DFT results

Calculations on TaFe2B2 [Cmmm] with a learned potential, on slabs that it relaxed and DFT didn't yield a mean surface energy of the equilibrium shape, from slabs that a learned potential relaxed and DFT didn't of 3.155 J/m², a share of the equilibrium shape on its main form of face, from slabs that a learned potential relaxed and DFT didn't of 28 %, a flatness of the equilibrium shape, from slabs that a learned potential relaxed and DFT didn't of 1.11, an elongation of the equilibrium shape, from slabs that a learned potential relaxed and DFT didn't of 1.05 and a sphericity of the equilibrium shape, from slabs that a learned potential relaxed and DFT didn't of 0.96.
With a learned potential, on slabs that it relaxed and DFT didn't, we obtain for two-layer pseudowollastonite (CaSiO3) [C2/c] a mean surface energy of the equilibrium shape, from slabs that a learned potential relaxed and DFT didn't of 1.05 J/m², a share of the equilibrium shape on its main form of face, from slabs that a learned potential relaxed and DFT didn't of 25 %, a flatness of the equilibrium shape, from slabs that a learned potential relaxed and DFT didn't of 1.149, an elongation of the equilibrium shape, from slabs that a learned potential relaxed and DFT didn't of 1.32 and a sphericity of the equilibrium shape, from slabs that a learned potential relaxed and DFT didn't of 0.91.
Calculations on Na4ZrS4 [No. 137] (face: (0 0 1)) with a learned potential, on slabs that it relaxed and DFT didn't yield a mean surface energy of the equilibrium shape, from slabs that a learned potential relaxed and DFT didn't of 0.33 J/m², a share of the equilibrium shape on its main form of face, from slabs that a learned potential relaxed and DFT didn't of 71 %, a flatness of the equilibrium shape, from slabs that a learned potential relaxed and DFT didn't of 1, an elongation of the equilibrium shape, from slabs that a learned potential relaxed and DFT didn't of 1.75, a sphericity of the equilibrium shape, from slabs that a learned potential relaxed and DFT didn't of 0.83 and a share of the equilibrium shape on {001}, from slabs that a learned potential relaxed and DFT didn't of 0.00 %.
With a learned potential, on slabs that it relaxed and DFT didn't, we obtain for NaAgBi [No. 187] a mean surface energy of the equilibrium shape, from slabs that a learned potential relaxed and DFT didn't of 0.50 J/m², a share of the equilibrium shape on its main form of face, from slabs that a learned potential relaxed and DFT didn't of 55 %, a flatness of the equilibrium shape, from slabs that a learned potential relaxed and DFT didn't of 1.59, an elongation of the equilibrium shape, from slabs that a learned potential relaxed and DFT didn't of 1 and a sphericity of the equilibrium shape, from slabs that a learned potential relaxed and DFT didn't of 0.92.
Calculations on Fe5Si3 [No. 193] with a learned potential, on slabs that it relaxed and DFT didn't yield a mean surface energy of the equilibrium shape, from slabs that a learned potential relaxed and DFT didn't of 2.45 J/m², a share of the equilibrium shape on its main form of face, from slabs that a learned potential relaxed and DFT didn't of 20 %, a flatness of the equilibrium shape, from slabs that a learned potential relaxed and DFT didn't of 1.15, an elongation of the equilibrium shape, from slabs that a learned potential relaxed and DFT didn't of 1 and a sphericity of the equilibrium shape, from slabs that a learned potential relaxed and DFT didn't of 0.98.
Calculations on Y10Sb3Te3 [No. 189] (face: (0 0 1)) with a learned potential, on slabs that it relaxed and DFT didn't yield a mean surface energy of the equilibrium shape, from slabs that a learned potential relaxed and DFT didn't of 1.05 J/m², a share of the equilibrium shape on its main form of face, from slabs that a learned potential relaxed and DFT didn't of 39 %, a flatness of the equilibrium shape, from slabs that a learned potential relaxed and DFT didn't of 1.01, an elongation of the equilibrium shape, from slabs that a learned potential relaxed and DFT didn't of 1, a sphericity of the equilibrium shape, from slabs that a learned potential relaxed and DFT didn't of 0.96 and a share of the equilibrium shape on {001}, from slabs that a learned potential relaxed and DFT didn't of 4.1 %.
Calculations on ScTiSn [No. 129] with a learned potential, on slabs that it relaxed and DFT didn't yield a mean surface energy of the equilibrium shape, from slabs that a learned potential relaxed and DFT didn't of 1.39 J/m², a share of the equilibrium shape on its main form of face, from slabs that a learned potential relaxed and DFT didn't of 42 %, a flatness of the equilibrium shape, from slabs that a learned potential relaxed and DFT didn't of 1.495, an elongation of the equilibrium shape, from slabs that a learned potential relaxed and DFT didn't of 1 and a sphericity of the equilibrium shape, from slabs that a learned potential relaxed and DFT didn't of 0.89.
With a learned potential, on slabs that it relaxed and DFT didn't, we obtain for SmPO4 [P21/c] a mean surface energy of the equilibrium shape, from slabs that a learned potential relaxed and DFT didn't of 0.89 J/m², a share of the equilibrium shape on its main form of face, from slabs that a learned potential relaxed and DFT didn't of 46 %, a flatness of the equilibrium shape, from slabs that a learned potential relaxed and DFT didn't of 1, an elongation of the equilibrium shape, from slabs that a learned potential relaxed and DFT didn't of 1.61 and a sphericity of the equilibrium shape, from slabs that a learned potential relaxed and DFT didn't of 0.871.
Calculations on Pm3Si5 [No. 43] with a learned potential, on slabs that it relaxed and DFT didn't yield a mean surface energy of the equilibrium shape, from slabs that a learned potential relaxed and DFT didn't of 1.27 J/m², a share of the equilibrium shape on its main form of face, from slabs that a learned potential relaxed and DFT didn't of 35 %, a flatness of the equilibrium shape, from slabs that a learned potential relaxed and DFT didn't of 1.13, an elongation of the equilibrium shape, from slabs that a learned potential relaxed and DFT didn't of 1 and a sphericity of the equilibrium shape, from slabs that a learned potential relaxed and DFT didn't of 0.96.
Calculations on BaMn3O6 [No. 62] with a learned potential, on slabs that it relaxed and DFT didn't yield a mean surface energy of the equilibrium shape, from slabs that a learned potential relaxed and DFT didn't of 0.983 J/m², a share of the equilibrium shape on its main form of face, from slabs that a learned potential relaxed and DFT didn't of 26 %, a flatness of the equilibrium shape, from slabs that a learned potential relaxed and DFT didn't of 1.42, an elongation of the equilibrium shape, from slabs that a learned potential relaxed and DFT didn't of 1.18 and a sphericity of the equilibrium shape, from slabs that a learned potential relaxed and DFT didn't of 0.90.
With a learned potential, on slabs that it relaxed and DFT didn't, we obtain for Ti3V2Si3 [No. 193] a mean surface energy of the equilibrium shape, from slabs that a learned potential relaxed and DFT didn't of 2.74 J/m², a share of the equilibrium shape on its main form of face, from slabs that a learned potential relaxed and DFT didn't of 29 %, a flatness of the equilibrium shape, from slabs that a learned potential relaxed and DFT didn't of 1.08, an elongation of the equilibrium shape, from slabs that a learned potential relaxed and DFT didn't of 1 and a sphericity of the equilibrium shape, from slabs that a learned potential relaxed and DFT didn't of 0.97.
Calculations on SnTe5 [No. 10] with a learned potential, on slabs that it relaxed and DFT didn't yield a mean surface energy of the equilibrium shape, from slabs that a learned potential relaxed and DFT didn't of 0.33 J/m², a share of the equilibrium shape on its main form of face, from slabs that a learned potential relaxed and DFT didn't of 25 %, a flatness of the equilibrium shape, from slabs that a learned potential relaxed and DFT didn't of 1.18, an elongation of the equilibrium shape, from slabs that a learned potential relaxed and DFT didn't of 1.029 and a sphericity of the equilibrium shape, from slabs that a learned potential relaxed and DFT didn't of 0.94.
With a learned potential, on slabs that it relaxed and DFT didn't, we obtain for C14 ZrAl2 [P63/mmc] a mean surface energy of the equilibrium shape, from slabs that a learned potential relaxed and DFT didn't of 1.88 J/m², a share of the equilibrium shape on its main form of face, from slabs that a learned potential relaxed and DFT didn't of 22.4 %, a flatness of the equilibrium shape, from slabs that a learned potential relaxed and DFT didn't of 1, an elongation of the equilibrium shape, from slabs that a learned potential relaxed and DFT didn't of 1.01 and a sphericity of the equilibrium shape, from slabs that a learned potential relaxed and DFT didn't of 0.98.
Calculations on Ni3O(OH)4 [No. 12] with a learned potential, on slabs that it relaxed and DFT didn't yield a mean surface energy of the equilibrium shape, from slabs that a learned potential relaxed and DFT didn't of 0.57 J/m², a share of the equilibrium shape on its main form of face, from slabs that a learned potential relaxed and DFT didn't of 30 %, a flatness of the equilibrium shape, from slabs that a learned potential relaxed and DFT didn't of 1.21, an elongation of the equilibrium shape, from slabs that a learned potential relaxed and DFT didn't of 1.5 and a sphericity of the equilibrium shape, from slabs that a learned potential relaxed and DFT didn't of 0.86.
With a learned potential, on slabs that it relaxed and DFT didn't, we obtain for Gd3YO6 [No. 148] a mean surface energy of the equilibrium shape, from slabs that a learned potential relaxed and DFT didn't of 1.41 J/m², a share of the equilibrium shape on its main form of face, from slabs that a learned potential relaxed and DFT didn't of 21 %, a flatness of the equilibrium shape, from slabs that a learned potential relaxed and DFT didn't of 1.04, an elongation of the equilibrium shape, from slabs that a learned potential relaxed and DFT didn't of 1 and a sphericity of the equilibrium shape, from slabs that a learned potential relaxed and DFT didn't of 0.949.
Calculations on hexagonal BaFeO3 with a learned potential, on slabs that it relaxed and DFT didn't yield a mean surface energy of the equilibrium shape, from slabs that a learned potential relaxed and DFT didn't of 1.09 J/m², a share of the equilibrium shape on its main form of face, from slabs that a learned potential relaxed and DFT didn't of 42 %, a flatness of the equilibrium shape, from slabs that a learned potential relaxed and DFT didn't of 1, an elongation of the equilibrium shape, from slabs that a learned potential relaxed and DFT didn't of 1.1 and a sphericity of the equilibrium shape, from slabs that a learned potential relaxed and DFT didn't of 0.96.